- a free-standing (111) film of 5 cation layers cut from polar orthorhombic (Pca21) Hf0.5Zr0.5O2, polar axis c, Hf and Zr in alternate planes, with 1 × (OH⁻ added on the positive face and H⁺ added on the negative face) per 45 Å² cell: r2SCAN+rVV10 (remark: not checked against measurements) mean cation–O bond length for 2-coordinate O on the negatively polarized surface 2.00 Å, average Bader charge of O bonded to 2 cations at the negative polar face -1.27 e, mean cation–O bond length for 3-coordinate O on the negatively polarized surface 2.15 Å, average Bader charge of O bonded to 3 cations at the negative polar face -1.34 e, mean cation–O bond length for 4-coordinate O on the negatively polarized surface 2.18 Å, average Bader charge of O bonded to 4 cations at the negative polar face -1.33 e
- a free-standing (011) film of 8 cation layers cut from polar orthorhombic (Pca21) HfO2, polar axis c, at +1.5% biaxial strain, bare: r2SCAN+rVV10 (remark: not checked against measurements; it may have no barrier to the lower form; only metastable) ⟨dM–O⟩ for μ_2-O at the positive polar surface 2.00 Å, ⟨q_Bader⟩ of O_2c at the positive polar surface -1.28 e, ⟨dM–O⟩ for μ_3-O at the positive polar surface 2.14 Å, ⟨q_Bader⟩ of O_3c at the positive polar surface -1.33 e
- a free-standing (001) film of 6 cation layers cut from monoclinic (P21/c) ZrO2, at -1.5% biaxial strain, bare: r2SCAN+rVV10 (remark: not checked against measurements) average bond length d_avg of surface O coordinated to 2 metal atoms 2.03 Å, average Bader charge of surface O_2c -1.27 e, average bond length d_avg of surface O coordinated to 3 metal atoms 2.07 Å, average Bader charge of surface O_3c -1.29 e, average bond length d_avg of surface O coordinated to 4 metal atoms 2.24 Å, average Bader charge of surface O_4c -1.37 e